First-principles data

With r2SCAN meta-GGA, we obtain for the (v_{Hf} + Nb_{Hf}) complex in m-HfO2 (remark: the host may rearrange around Nb_Hf–v_Hf(+1); the host may rearrange around Nb_Hf–v_Hf(0); Nb_Hf–v_Hf can rearrange into a lower defect) a metastable (+1/0) thermodynamic transition level above the valence band edge of 1.02 eV. With r2SCAN meta-GGA, we obtain for the (Hf_{Zr} + Ca_{Zr}) complex in monoclinic ZrO2 (remark: the host may rearrange around Ca_Zr–Hf_Zr(0)) a metastable (0/-1) thermodynamic transition level above the valence band edge of 0.75 eV.